DFT results

## ScPb₂NbO₆ [Pmm2]
MACE-MPA-0 (machine-learned potential) results
lowest zone-center optical phonon frequency (negative if imaginary): -87.98 1/cm

## ordered MgS₀.₅Te₀.₅ [P3m1], +2% (0001) biaxial strain
DFT (PBEsol) results
lowest zone-center optical phonon frequency (negative if imaginary): 30.78 1/cm
ε_∞ (isotropic average): 5.096
directionally averaged long-wavelength refractive index: 2.257

## RuNiAl2 [P4/mmm], +0.8% uniaxial strain along [001]
RPBE results
lowest zone-center optical phonon frequency (negative if imaginary): 154.0 1/cm

## ZrSn₃S₈ [R3̄m], ε = +1.6% along [0001], all other strain components zero
r2SCAN+D3(BJ)-ATM results
lowest zone-center optical phonon frequency (negative if imaginary): 23.59 1/cm

## WTe₂, two-dimensional (2D) nanosheet
CHGNet 0.3.0 (machine-learned potential) results
lowest zone-center optical phonon frequency (negative if imaginary): 85.03 1/cm

## SrHgPBr [Pmm2]
r2SCAN+D3(BJ)-ATM results
lowest zone-center optical phonon frequency (negative if imaginary): 39.82 1/cm

## Li₃NbTe₃S [R3m]
DFT (PBE) results
lowest zone-center optical phonon frequency (negative if imaginary): 33.45 1/cm

## K3NaS2O8 [P-3m1], -1.2% biaxial strain in the (10-10) plane
DFT (PBEsol) results
lowest zone-center optical phonon frequency (negative if imaginary): 40.58 1/cm
ε_∞ (isotropic average): 2.389
directionally averaged long-wavelength refractive index: 1.546
experiment: unstrained K3NaS2O8 (glaserite, P-3m1): refractive index = 1.493 (at 589 nm, in the basal plane)